Simulation summary

Crystal, Symmetry, Case, Theory, Result
Ca3SnTe4, I4/mmm, -, r²SCAN+rVV10, volume 32.1 Å³/atom
Pd4VMo7N6, P-6m2, "(0001) surface, slab: large", RPBE, adsorption energy of H by RPBE -0.14 eV; adsorption energy of S by RPBE -0.83 eV; adsorption energy of H less that of S by RPBE 0.70 eV
KPt3Ga4, P4/mmm, -, r2SCAN, shear modulus 23 GPa; Young's modulus 63 GPa
high-pressure clinoenstatite (MgSiO3), C2/c, (010) surface, r2SCAN, ionization energy 7.20 eV
In5As3Te2, P3m1, -, r²SCAN+rVV10, density 5.69 g/cm³; energy above competing phases 61 meV/atom; cohesive energy 3.07 eV/atom; states at Fermi level 0.04 per eV per atom
cubic ScMg3, I-43m, -, BEEF-vdW, calculated band gap 0.00 eV
triclinic B2TeO6, P-1, "scheme: MBD, parts: layers", HSE06+TS (on r²SCAN+D4's structures), exfoliation energy in HSE06+TS 20.9 meV/Å²
rhombohedral K2Y5Bi4Se2, R-3m, -, "a learned potential, on slabs that it relaxed and DFT didn't", "mean surface energy of the equilibrium shape, from slabs that a learned potential relaxed and DFT didn't 0.37 J/m²; share of the equilibrium shape on its main form of face, from slabs that a learned potential relaxed and DFT didn't 55 %; flatness of the equilibrium shape, from slabs that a learned potential relaxed and DFT didn't 2.69; elongation of the equilibrium shape, from slabs that a learned potential relaxed and DFT didn't 1; sphericity of the equilibrium shape, from slabs that a learned potential relaxed and DFT didn't 0.73"
tetragonal Ti2Ga5Ge, P4/mmm, -, r2SCAN, energy of formation -0.36 eV/atom
Sr3In2O5Cl2, P42/mnm, -, r²SCAN+rVV10, volume 17.1 Å³/atom
KMgBi, P4/nmm, -, r²SCAN+rVV10, energy of formation -0.62 eV/atom
Ni8Zn3Si13, F-43m, -, r2SCAN, energy of formation -0.35 eV/atom
orthorhombic ordered HfGe0.5Si1.5, Pmmn, -, r2SCAN, shear modulus 94 GPa; Young's modulus 227 GPa
(101)-oriented tetragonal LuB2C2 surface, P4/mbm, -, r2SCAN, surface energy 1.92 J/m2
trigonal ZnB6N6, P31m, -, HSE06, calculated least direct gap 3.00 eV
monoclinic zinc pyroarsenate, C2/c, -, DD-r²SCANH with spin-orbit coupling, calculated band gap 5.76 eV